Simulation summary

BaRhZn3 (Imma, orthorhombic) / DFT-r2SCAN / electronic DOS at the Fermi energy 0.41 per eV per atom
Mn3Co2RhAs3 (Amm2, orthorhombic) / DFT-r2SCAN / electronic DOS at the Fermi energy 0.36 per eV per atom
NiAgBi2 (P-3m1, trigonal) / DFT-r2SCAN / electronic DOS at the Fermi energy 0.36 per eV per atom
MnNiP4 (P2/m, monoclinic) / DFT-r2SCAN / electronic DOS at the Fermi energy 0.10 per eV per atom
Sc6GeAs2S3 (C2/m, monoclinic) / DFT-r2SCAN / electronic DOS at the Fermi energy 0.29 per eV per atom
Mg2HfPd3 (P4/mmm, tetragonal) / DFT-r2SCAN / electronic DOS at the Fermi energy 0.47 per eV per atom
Co5Ir2 (C2/m) / DFT-r2SCAN / electronic DOS at the Fermi energy 0.76 per eV per atom
Sr3PtCu (P21/m, monoclinic) / DFT-r2SCAN / electronic DOS at the Fermi energy 0.57 per eV per atom